Calculated properties

formula & system & theory & remark & La–O distance for the scissile bond (attacked to departing atom) [Å] & r(La_attacked–F_molecule) [Å] & distance of the transferred hydrogen atom from the molecule's fluorine atom [Å] & O(leaving)–H(transferred) distance [Å] \\
\hline
amorphous phase of La2Si2O7 & reaction La-O + HF → La-F + H-O of one molecule with one La-O bond, at one 2.45 Å bond picked as typical, with the attacked La bonded to 7 O, and the leaving O to 1 Si and 2 La at angles of 97° and 145° to the bond, in the product & r²SCAN+rVV10 & a learned potential made the glass; other bonds change too; the molecule falls apart with no barrier & 3.79 & 2.39 & 2.17 & 1.00 \\